Calculated properties

Calculations on an atomically thin sheet of ordered In₀.₅Ga₀.₅Se [P6₃mc] (1-layer-thick film) with PBE+D3(BJ) yield a calculated smallest valence-to-conduction band gap at the same k-point of 1.638 eV.

With r2SCAN, we obtain for a neutral Bᵢ center in Zr₂InC MAX phase (pure-element reservoirs, 32-atom supercell) a ΔEf of 1.68 eV.

Calculations on the (110) surface of 3C-SiC [F-43m] (15.5 Å film, hydrogen-capped) with r2SCAN yield an EA of 3.20 eV.

With vdW-DF-cx, we obtain for an atomically thin sheet of nickel gallium sulfide [P3̄m1] (1-layer-thick film) a vacuum work function of 4.30 eV.